DFT results

formula  system  functional  remark  result
amorphous InGaZnO<sub>4</sub> generated with a cooling rate of 270 K/ps  Ga atom (with a share of the trapped electrons; neighbours O at 1.85, 1.92 and 1.95 Å; nearest metal In at 2.62 Å; 2.16 Å from the defect) at an O vacancy holding one H (charge -1; as H on metal; the missing O was bonded to 1 In, 1 Ga and 2 Zn; nearest metals Zn at 1.8 Å, In at 2.0 Å, Ga at 2.2 Å, Zn at 2.3 Å and In at 3.4 Å)  HSE06 ΔSCF on r2SCAN geometries  not checked against measurements; a learned potential made the glass; it may ionize in a larger cell; metals trap two of the electrons, and in HSE06 such forms are almost never as stable as charge +1; includes a lasting rearrangement of the glass; without the cell's charged background, about 0.2 eV higher per unit of positive charge  XPS chemical shift ΔE<sub>b</sub> of the Ga 2p level relative to its mean in the defect-free film -0.67 eV
Ga<sub>2</sub>O<sub>3</sub> with an amorphous structure  Ga atom (neighbours O at 1.88, 1.88, 1.89, 1.94 and 2.20 Å; nearest metal Ga at 3.05 Å; 3.13 Å from the defect) at interstitial H (charge +1; as a hydroxyl; nearest metals Ga at 2.3 Å, Ga at 2.4 Å, Ga at 2.5 Å, Ga at 2.7 Å and Ga at 3.1 Å)  HSE06 ΔSCF on r2SCAN geometries  not checked against measurements; a learned potential made the glass; without the cell's charged background, about 0.2 eV higher per unit of positive charge  XPS chemical shift ΔE<sub>b</sub> of the Ga 2p level relative to its mean in the defect-free film 0.08 eV
amorphous In-Ga-Zn-O (In:Ga:Zn = 2:1:1)  Ga atom (neighbours O at 1.82, 1.88 and 1.88 Å; H at 1.64 Å; nearest metal Zn at 3.06 Å; 1.64 Å from the defect) at an O vacancy holding one H (charge +1; as H on metal; the missing O was bonded to 1 In, 1 Ga and 1 Zn; nearest metals Ga at 1.7 Å, Zn at 2.1 Å, In at 2.1 Å, In at 3.6 Å and In at 3.8 Å)  HSE06 ΔSCF on r2SCAN geometries  not checked against measurements; a learned potential made the glass; without the cell's charged background, about 0.2 eV higher per unit of positive charge  XPS chemical shift ΔE<sub>b</sub> of the Ga 2p level relative to its mean in the defect-free film 0.21 eV
zinc-blende GaAs  point defect Cu<sub>i</sub>, charge +1, atom: Ga with 4 As at 2.44 to 2.50 Å and 1 Cu at 2.87 Å, 2.9 Å from the defect  PBEsol ΔSCF on r2SCAN geometries  such values missed their lab check, which had only other elements; one k-point can split like atoms by about 0.3 eV  ΔE<sub>B</sub>(Ga 2p) relative to the perfect crystal 0.26 eV
amorphous In-Ga mixed oxide with a molar In-to-Ga ratio of 1:1  Ga atom (with a share of the trapped electrons; neighbours O at 1.86, 1.88, 1.98 and 2.05 Å; nearest metal In at 2.70 Å; 3.07 Å from the defect) at an O vacancy holding one H (charge -1; as H on metal; the missing O was bonded to 4 In; nearest metals In at 2.1 Å, In at 2.3 Å, In at 2.3 Å, In at 2.6 Å and Ga at 3.1 Å)  r2SCAN ΔSCF  not checked against measurements; a learned potential made the glass; it may ionize in a larger cell; metals trap two of the electrons, and in HSE06 such forms are almost never as stable as charge +1; without the cell's charged background, about 0.2 eV higher per unit of positive charge  XPS chemical shift ΔE<sub>b</sub> of the Ga 2p level relative to its mean in the defect-free film -0.46 eV
wurtzite GaN  N<sub>i</sub>-S<sub>N</sub> associate, charge 0, atom: Ga with 3 N at 1.91 to 1.92 Å and 1 S at 2.16 Å, 2.2 Å from the defect  HSE06 ΔSCF on r2SCAN geometries  such values missed their lab check, which had only other elements  ΔE<sub>B</sub>(Ga 2p) relative to the perfect crystal 0.16 eV
amorphous In-Ga-Zn oxide (In:Ga:Zn = 1:3:2)  Ga atom (with a share of the trapped electrons; neighbours O at 1.85, 1.91 and 1.99 Å; nearest metal Zn at 2.33 Å; 3.67 Å from the defect) at interstitial H (charge -1; as a hydroxyl; nearest metals Ga at 2.5 Å, Zn at 2.5 Å, Ga at 2.6 Å, In at 3.0 Å and Zn at 3.4 Å)  LAK ΔSCF on r2SCAN geometries  not checked against measurements; a learned potential made the glass; metals trap two of the electrons, and in HSE06 such forms are almost never as stable as charge +1; without the cell's charged background, about 0.2 eV higher per unit of positive charge  XPS chemical shift ΔE<sub>b</sub> of the Ga 2p level relative to its mean in the defect-free film -0.99 eV
amorphous In-Ga-Zn-O (In:Ga:Zn = 1:1:2)  Ga atom (neighbours O at 1.83, 1.84 and 1.92 Å; H at 1.60 Å; nearest metal Ga at 2.97 Å; 1.6 Å from the defect) at an O vacancy holding one H (charge +1; as H on metal; the missing O was bonded to 1 In, 1 Ga and 1 Zn; nearest metals Ga at 1.6 Å, In at 2.1 Å, Zn at 2.4 Å, Zn at 3.2 Å and Zn at 3.3 Å)  HSE06 ΔSCF on r2SCAN geometries  not checked against measurements; a learned potential made the glass; without the cell's charged background, about 0.2 eV higher per unit of positive charge  XPS chemical shift ΔE<sub>b</sub> of the Ga 2p level relative to its mean in the defect-free film 0.24 eV
amorphous In-Ga-Zn-O (In:Ga:Zn = 1:4:1)  nearest metal to an H on metal at an O vacancy holding one H (charge -1; with two electrons trapped on metals)  LAK ΔSCF on r2SCAN geometries  not checked against measurements; a learned potential made the glass; without the cell's charged background, about 0.2 eV higher per unit of positive charge; some sites may ionize in a larger cell; some sites include a lasting rearrangement of the glass; most sites are probably less stable than at charge +1  mean Ga 2p core-level binding-energy shift over 6 Ga sites (relative to the Ga mean in the defect-free film) -0.21 eV; Ga 2p CLS (min. of 6 Ga sites, site BE minus average Ga BE in the defect-free film) -0.49 eV; Ga 2p core-level binding energy shift relative to the Ga average in the defect-free film (maximum over 6 sites where the atom is Ga) 0.37 eV; mean Ga 2p binding-energy shift of the 3 sites coordinated by 3 O and 1 H, referenced to the mean for Ga in the defect-free film -0.24 eV; mean Ga 2p binding-energy shift of the 3 sites coordinated by 4 O and 1 H, referenced to the mean for Ga in the defect-free film -0.19 eV
amorphous SiO<sub>2</sub> film on amorphous InGaZnO<sub>4</sub>  Ga atom (bonded to 3 O at 1.82 to 1.94 Å and 1 In at 2.59 Å; 1.5 Å from the defect's centre; 2.4 Å into the amorphous InGaZnO4 from the interface) at an O vacancy (charge 0; 1.3 Å into the amorphous InGaZnO4 from the interface) in a stack  HSE06 ΔSCF  atoms' shifts narrowly missed their lab check; one small model of the interface; includes a wider rearrangement of the stack  E<sub>B</sub> − ⟨E<sub>B</sub>⟩ for Ga 2p (average taken inside the amorphous InGaZnO<sub>4</sub> without the defect) -0.98 eV
amorphous In-Ga-Zn oxide (In:Ga:Zn = 2:1:2)  random atom, defect-free  LAK ΔSCF on r2SCAN geometries  not checked against measurements; a learned potential made the glass  avg. ΔBE(Ga 2p) (8 sites, vs. mean Ga BE of the defect-free film) -0.05 eV; XPS binding-energy shift of Ga 2p from the gallium average in the defect-free film (lowest value among 8 sites) -0.29 eV; Ga 2p core-level binding energy shift relative to the Ga average in the defect-free film (maximum over 8 sites) 0.29 eV; 1-standard-deviation spread of the Ga 2p XPS chemical shift over 8 sites 0.19 eV; avg. ΔBE(In 3d) (8 sites, vs. mean In BE of the defect-free film) -0.05 eV; XPS binding-energy shift of In 3d from the indium average in the defect-free film (lowest value among 8 sites) -0.42 eV
2H-AlN  H<sub>i</sub>-Ga<sub>Al</sub> associate, charge +1, atom: Ga with 4 N at 1.93 to 1.95 Å, part of the defect  r2SCAN ΔSCF  such values missed their lab check, which had only other elements  ΔE<sub>B</sub>(Ga 2p) relative to Ga_Al (q = 0) 0.49 eV; Ga 2p BE shift due to initial-state effects, relative to the Ga-on-Al defect at q = 0 0.48 eV; final-state contribution to the Ga 2p core-level shift relative to Ga on the Al site in charge state 0 0.01 eV